SnNa₂KF₈ in No. 10; r2SCAN shifted to the HSE06 gap; refractive index at 589 nm at 15° to the c axis 1.34; refractive index along the b axis at 589 nm 1.35; refractive index at 589 nm in a direction 16° from the a axis 1.49
CaLiAs in No. 62; r2SCAN shifted to the HSE06 gap; real part of the refractive index for E ∥ a at 589 nm 3.22; refractive index along the b axis at 589 nm 3.16; RI at 589 nm (along c) 3.17
PdSr₃Si₂ in No. 14; r2SCAN shifted to the HSE06 gap; refractive index along the b axis at 589 nm 2.92; refractive index at 589 nm at 51° to the c axis 3.02; refractive index at 589 nm in a direction 34° from the a axis 3.39
C₁₅H₁₄FeO₄ in No. 9; r2SCAN+rVV10 shifted to the HSE06 gap; refractive index along the b axis at 589 nm 1.75; refractive index at 589 nm at 24° to the c axis 1.77; refractive index at 589 nm in a direction 11° from the a axis 1.81